First-principles data

[transition-state theory on optB88-vdW//r²SCAN+rVV10 (no better than guessing on published processes)] bare Mo(110) surface relative to amorphous Ta2O5 with 4.7 OH nm⁻², initial uptake of bis(acetylacetonato)dioxomolybdenum with no inhibitor, precursor at 10 Pa (remark: r2SCAN+rVV10 missed its lab check on sticking probabilities; first steps on ideal surfaces, not a film's selectivity; one patch of a glass that a learned potential made; the slab has a lower form; this approach missed its lab check on selectivity; uptake on Mo(110) may be too high; uptake on Ta2O5 may be too high): base-10 logarithm of the uptake rate on Mo(110) relative to Ta2O5 at 150 °C = 0.0, base-10 logarithm of the uptake rate on Mo(110) relative to Ta2O5 at 250 °C = 0.0, base-10 logarithm of the uptake rate on Mo(110) relative to Ta2O5 at 350 °C = 0.0